| compound | case | theory | remark | result |
|---|---|---|---|---|
| SiIN(C(CH3)(NCH3))(CH3) adsorbate on the Ni/Si-terminated NiSi (010) facet (Miller indices for b < a < c) | - | rev-vdW-DF2 | this method missed its lab check | E_f vs. CH4(g), NH3(g), SiH4(g), HI(g) and H2(g) 0.85 eV |
| interstitial H near the interface of Al2SiO5 on GaN(0001) | 2.8 Å into the amorphous Al2SiO5 from interface 2, the N face, (000-1), of GaN against Al2SiO5, bonded to 1 O at charge +1, bonded to 1 Al at charge -1, Fermi level at the VBM of GaN, against H2 molecules | r2SCAN meta-GGA | one site in one model; not checked against measurements | formation energy for a defect charge of 0 2.29 eV; formation energy for a defect charge of -1 3.21 eV |
| CH3CHI adsorbed on Ru(0001) precovered with 2.9 tmm per nm² | 1.02 nm² cell, tmm: trimethylenemethane | optB88-vdW//rev-vdW-DF2 | the same calculation in rev-vdW-DF2 missed its lab check on clean surfaces | ΔE_form with CH4, HI and H2 gases as the energy reference 1.73 eV; change in adsorption energy relative to the clean surface (positive = weaker binding) -0.27 eV |
| AlI2* on Al/Co-terminated CoAl(110) precovered with 6.6 Cl*/nm² | lateral cell area: 0.91 nm² | optB88-vdW//rev-vdW-DF2 | the same calculation in rev-vdW-DF2 missed its lab check on clean surfaces; an adsorbed state may be short-lived | E_form (ref. Al(s), HI(g), H2(g)) -3.61 eV |
| surface-bound Ni(CH2CHCH) on aluminum-terminated Ni2Al3(10-11) | - | r²SCAN+rVV10//rev-vdW-DF2 | the same calculation in rev-vdW-DF2 missed its lab check | E_form (ref. Ni(s), CH4(g), H2(g)) 2.38 eV |
| O vacancy near the interface of HfO2/SiO2 on Si(001) (model 2) | 0.6 Å into the amorphous SiO2 from interface 3, the second interface of SiO2 with HfO2, at a site bonded to 1 Hf + 1 Si, Fermi level at the VBM of Si, against O2 molecules | HISS | one site in one model; a nearby site is lower; a lower state of another sort isn't counted; not checked against measurements | formation energy for a defect charge of +2 5.87 eV |
| N_O near the a-HfO2/a-InGaZn4O7 interface | 6.5 Å into the amorphous InGaZn4O7 from interface 2, at a site bonded to 1 Ga + 1 In + 2 Zn, Fermi level at the VBM of amorphous InGaZn4O7, against N2 molecules and O2 molecules | r2SCAN meta-GGA | one site in one model; includes a wider rearrangement of the stack; not converged with the cell's size; not checked against measurements | formation energy for a defect charge of +2 3.08 eV; formation energy for a defect charge of +1 4.38 eV |
| atomic P adsorbed on Al/Cu-terminated η2-CuAl(001) (axes b < c < a) | - | optB88-vdW//rev-vdW-DF2 | the same calculation in rev-vdW-DF2 missed its lab check | ΔE_form (ref. PH3(g) and H2(g)) -1.37 eV |
| interstitial O near the a-ZrO2/a-Al2O3 interface | located 5.5 Å inside the amorphous Al2O3 layer from interface 1, coordinated by 2 Al + 1 O at charge 0 and by 4 Al at charge -2, Fermi level set to the amorphous ZrO2 VBM, chemical potential from the O2 molecule | r2SCAN meta-GGA | one site in one model; includes a wider rearrangement of the stack; not checked against measurements | formation energy for a defect charge of -1 2.11 eV; formation energy for a defect charge of -2 3.27 eV |
| AlCpCl adsorbed on Al/Cu-terminated θ-CuAl2(101) | - | rev-vdW-DF2 | this method missed its lab check | formation energy w.r.t. Al(s) + CH4(g) + HCl(g) + H2(g) 3.58 eV |
| O interstitial in amorphous In-Ga-Zn-O (In:Ga:Zn = 10:1:1) | mean over 4 sites with 3 In around the defect's anion, Fermi level at the conduction band minimum, against ½O2 | HSE06 hybrid DFT | a learned potential made the glass; not checked against measurements, and a related check on crystals missed | energy of formation for charge state -2 0.07 eV |
| interstitial O near the a-HfO2/a-Al2O3 interface | 4.4 Å from interface 2 inside amorphous HfO2, coordinated by 1 Hf + 2 O in the +2 charge state and by 3 Hf in the -2 state, Fermi level at the a-HfO2 valence-band maximum, isolated O2 molecule as reference | HISS | one site in one model; not checked against measurements | formation energy for a defect charge of +2 -0.62 eV; formation energy for a defect charge of +1 -0.30 eV; formation energy for a defect charge of 0 0.85 eV |
| As vacancy close to the In0.5Ga0.5As(110)/Al2O3 interface | 5.0 Å into the In0.5Ga0.5As from interface 1, the upper (110) face of In0.5Ga0.5As against Al2O3, at a site bonded to 2 Ga + 2 In, Fermi level at the VBM of In0.5Ga0.5As, against grey As | r2SCAN meta-GGA | one site in one model; includes a wider rearrangement of the stack; not converged with the cell's size; not checked against measurements | formation energy for a defect charge of -2 3.78 eV; formation energy for a defect charge of -3 4.44 eV |
| CCCH2CC(O)O adsorbed on Ir(100) | - | rev-vdW-DF2 | this method missed its lab check | ΔE_form with CH4, H2O and H2 gases as the energy reference 5.52 eV |
| adsorbed [Rh(acac)2] on the (100) surface of rhodium | acac: acetylacetonate | rev-vdW-DF2 | this method missed its lab check | formation energy w.r.t. Rh(s) + CH4(g) + H2O(g) + H2(g) 8.36 eV |
| SiH2CH3 adsorbed on Si-terminated NbSi2(10-12) precovered with 7.8 CH3O per nm² | 1.53 nm² cell | r²SCAN+rVV10//rev-vdW-DF2 | the same calculation in rev-vdW-DF2 missed its lab check on clean surfaces; the surface itself rearranges; an adsorbed state may be short-lived | ΔE_form with CH4, SiH4 and H2 gases as the energy reference 0.52 eV; change in adsorption energy relative to the clean surface (positive = weaker binding) 1.41 eV |